crystal; symmetry; system; method; remark; ratio to the bulk's conductivity (at the same constant relaxation time)
copper; Fm-3m, no. 225; unsupported (111) film with a thickness of 0.62 nm, made, 3-atomic-layer slab, ordered O adsorption on the top side at a coverage of 9 × 10¹⁴ atoms/cm², conduction along [1-21] at 300 K; DFT (r2SCAN); "not checked against measurements; magnetic here, unlike the bulk, perhaps spuriously; functionals differ widely on its moments"; 0.386